First-principles data

fluorinated monoclinic HfO2(001), with 7.6 bridging F per nm², Cl atom (bonded to Hf of the surface) of reacted SiCl4 (split into Cl3Si (on Hf and O) and Cl (on Hf)), coverage 0.95 per nm²
functional: PBEsol ΔSCF on r2SCAN+rVV10 geometries
remark: its lab check passed, but had no case like this; one of several forms of this termination; the surface is metastable, as it has a lower form; other products may be lower
core-level Cl 2p3/2 binding energy (from the vacuum level of the adsorbate-free surface, calibrated to one measured line): 203.69 eV

clean Pd(111), Cl atom (in Cl4W; bonded to W, and to Pd of the surface; one of 3 alike) of the adsorbed product of the step WCl5 → WCl4* + Cl*, 0.95 nm⁻² coverage
functional: PBEsol ΔSCF on r2SCAN+rVV10 geometries
remark: its lab check passed, but had no case like this; the product may have lower forms
core-level Cl 2p3/2 binding energy (from the Fermi level, calibrated to one measured line): 198.26 eV